Computed values

With HSE06, we obtain for K3DyV2O8 in P-3m1 (remark: not the ground state) a calculated gap between the highest occupied and lowest unoccupied levels of 4.552 eV and a largest local magnetic moment (spin contribution) of 4.910 μB.
With HSE06, we obtain for Sb substituting for S in 1T-PtS2 in P-3m1 (8.33% Sb) a calculated gap between the highest occupied and lowest unoccupied levels of 0.000 eV.
With r2SCAN, we obtain for a neutral missing Ag atom in Cs2AgF5 in P4/mmm (periodic cell with 32 atoms) a calculated gap between the highest occupied and lowest unoccupied levels of 0.000 eV.
With HSE06, we obtain for a neutral P-on-In antisite (site 2 of 6) in In6N4PAs in P3m1 (36-atom cell) a calculated gap between the highest occupied and lowest unoccupied levels of 0.078 eV and a largest local magnetic moment (spin contribution) of 0.000 μB.
Calculations on a neutral H interstitial in MoSTe in P3m1 (periodic cell with 36 atoms) with BEEF-vdW (remark: doubtful: the moment doesn't fit the electron count, so bands are partly filled on this k-mesh) yield a calculated gap between the highest occupied and lowest unoccupied levels of 0.000 eV.
Calculations on an As atom occupying a Te lattice site in Mo3S3Se2Te in P3m1 (1 out of 4) with rVV10 yield a calculated gap between the highest occupied and lowest unoccupied levels of 0.000 eV.
With HSE06, we obtain for ordered Ga0.5Al0.5O in R-3m a calculated gap between the highest occupied and lowest unoccupied levels of 0.096 eV.
Calculations on a Sn atom occupying an In lattice site (site 1 of 4) in ordered InSe0.75S0.25 in R3m (1 out of 16) with HSE06+D3(BJ) yield a calculated gap between the highest occupied and lowest unoccupied levels of 0.000 eV.
With HSE06, we obtain for Rh substituting for Ta in Ta3Al2C in P4132 (1 in 12) a calculated gap between the highest occupied and lowest unoccupied levels of 0.000 eV.
Calculations on a neutral Te-on-Pb antisite (next to 3 S, 1 Se and 2 Te) in Pb4S2SeTe in C2 (32-atom cell) with PBEsol yield a calculated gap between the highest occupied and lowest unoccupied levels of 0.000 eV.
With r2SCAN, we obtain for an Au atom occupying a Pd lattice site in La2Pd2O5 in P42/m (1 out of 8) a calculated gap between the highest occupied and lowest unoccupied levels of 0.534 eV.
With r2SCAN, we obtain for a Ge atom occupying a Bi lattice site in Ba2SrNBi in P2/m (1 out of 6) a calculated gap between the highest occupied and lowest unoccupied levels of 0.000 eV.